First-principles data

compound	system	functional	result
first intermediate in the aqueous cleavage of the Ge-Ge bond of GeH2(OH)-GeH3 (a cluster model of germanium) by F⁻ with NH4⁺	3 further explicit waters, etchant at 1 mol/L, its parts already together, associative path; at this point: adduct	B3LYP-D4/C-PCM	Ge(central)–Ge(leaving) bond length 2.431 Å; new-bond length d(Ge–F) 2.379 Å; new bond–leaving group bond angle 81 °
third transition state in the aqueous cleavage of the Ge-Ge bond of Ge(OH)F2-GeH3 (a cluster model of germanium) by HF2⁻	3 further explicit waters, etchant at 1 mol/L, associative path; at this point: Ge-Ge breaks and H transfer	B3LYP-D4/C-PCM	Ge(central)–Ge(leaving) bond length 3.937 Å; magnitude of the imaginary frequency ν‡ 58 cm-1
the first transition state in the aqueous oxidation of the Ge-Ge bond of Ge(OH)2-Ge on an edge of a ten-atom cage cut from germanium and capped with H, as on a (100) face (a cluster model of germanium) by HO2⁻	3 further explicit waters, etchant at 1 mol/L, multistep oxidation; at this point: Ge-O forms	B3LYP-D4/C-PCM	Ge(central)–Ge(leaving) bond length 2.446 Å; magnitude of the imaginary frequency ν‡ 71 cm-1; forming Ge–O bond distance 2.922 Å; entering group–reaction centre–leaving group angle 80 °
the first transition state in the aqueous cleavage of the Ge-Ge bond of GeH-Ge at a corner of a ten-atom cage cut from germanium and capped with H, as on a (111) face (a cluster model of germanium) by HF	3 further explicit waters, etchant at 1 mol/L, dissociative path; at this point: Ge-Ge breaks and H transfer	B3LYP-D4/C-PCM	Ge(central)–Ge(leaving) bond length 2.724 Å; magnitude of the imaginary frequency ν‡ 1058 cm-1